Simulation summary

We ran HLE16 on RbCl2 (space group I4/mmm) (cell parameters taken from CsCl2) and found that its average high-frequency dielectric constant is 2.414, its orientationally averaged refractive index in the long-wavelength limit is 1.554 and its linear birefringence (e-ray index minus o-ray index) is 0.618.

When MgIn2HfO6 (space group R3) is calculated with PBEsol, the average high-frequency dielectric constant is 4.504, the orientationally averaged refractive index in the long-wavelength limit is 2.122 and the linear birefringence (e-ray index minus o-ray index) is -0.068.

When Cd5PbSSe5 (space group R3) is calculated with PBEsol (remark: doubtful), the average high-frequency dielectric constant is 7.487 and the orientationally averaged refractive index in the long-wavelength limit is 2.736.

When Cu2Al2S2TeSe (space group P1) is calculated with PBEsol (remark: doubtful), the average high-frequency dielectric constant is 8.255 and the orientationally averaged refractive index in the long-wavelength limit is 2.873.

When wurtsalt ZnZrN2 is calculated with PBEsol+U, the average high-frequency dielectric constant is 8.650, the orientationally averaged refractive index in the long-wavelength limit is 2.941 and the linear birefringence (e-ray index minus o-ray index) is -0.360.

When Sc2B2O4SeS (space group Cm) is calculated with r2SCAN+D3(BJ), the average high-frequency dielectric constant is 4.628 and the orientationally averaged refractive index in the long-wavelength limit is 2.151.

We ran PBEsol on BaLaNO (space group R3m) (remark: doubtful) and found that its average high-frequency dielectric constant is 6.848 and its orientationally averaged refractive index in the long-wavelength limit is 2.617.

We ran r2SCAN+D3(BJ) on LiAg3I4 (space group I-42m) and found that its average high-frequency dielectric constant is 4.145, its orientationally averaged refractive index in the long-wavelength limit is 2.036 and its linear birefringence (e-ray index minus o-ray index) is -0.002.

We ran SOGGA11 on SrAgAsO4 (space group Cmcm) and found that its average high-frequency dielectric constant is 3.300 and its orientationally averaged refractive index in the long-wavelength limit is 1.817.

When Al2Te5 (space group I4/m) is calculated with r2SCAN+D4, the average high-frequency dielectric constant is 10.85 and the orientationally averaged refractive index in the long-wavelength limit is 3.294.

We ran r2SCAN on BaSr3Mg2AsP3 (space group Cm) and found that its average high-frequency dielectric constant is 7.212 and its orientationally averaged refractive index in the long-wavelength limit is 2.685.

When LiAg3TiSe2S2 (space group Cmm2) is calculated with r2SCAN+D3(BJ)-ATM, the average high-frequency dielectric constant is 5.810 and the orientationally averaged refractive index in the long-wavelength limit is 2.410.

When RbK2H2F (space group I4/mmm) is calculated with LDA, the average high-frequency dielectric constant is 2.642, the orientationally averaged refractive index in the long-wavelength limit is 1.625 and the linear birefringence (e-ray index minus o-ray index) is 0.002.

We ran SG4 on KRb3Br4F4 (space group Amm2) and found that its average high-frequency dielectric constant is 2.795 and its orientationally averaged refractive index in the long-wavelength limit is 1.672.

When In2STeSe (space group Cc) is calculated with PBEsol (remark: doubtful), the average high-frequency dielectric constant is 8.733 and the orientationally averaged refractive index in the long-wavelength limit is 2.955.

We ran r2SCAN on CsLuScF7 (space group Amm2) and found that its average high-frequency dielectric constant is 2.347 and its orientationally averaged refractive index in the long-wavelength limit is 1.532.